First-principles data

| crystal | space group | functional | result |
|---|---|---|---|
| HgZnTe₂ | P6₃mc, #186 | DFT (PBE) | crystal density 6.534 g/cm³; mean nearest-neighbour (NN) spacing 2.731 Å; lattice parameter a 4.533 Å; lattice constant c 14.88 Å; ⟨d⟩ from the Te site to its 4 NNs 2.784 Å |
| Sn₃Si₅ | C2/c, #15 | DFT (PBE) | crystal density 4.008 g/cm³; mean nearest-neighbour (NN) spacing 2.462 Å; lattice parameter a 8.360 Å; b 11.77 Å; lattice constant c 9.343 Å; angle β between the conventional lattice vectors a and c 116.5 ° |
| Pb₂HfSnO₆ | P4/mmm, #123 | DFT (PBE) | crystal density 9.456 g/cm³; mean nearest-neighbour (NN) spacing 2.233 Å; lattice parameter a 4.152 Å; lattice constant c 8.228 Å; ⟨d⟩ from the Sn site to its 6 NNs 2.066 Å |
| AlNbAs₂I₂ | P2/m, #10 | r2SCAN+D3(BJ) | crystal density 5.478 g/cm³; mean nearest-neighbour (NN) spacing 2.618 Å; lattice parameter a 6.402 Å; b 3.833 Å; lattice constant c 6.618 Å; angle β between the conventional lattice vectors a and c 102.3 ° |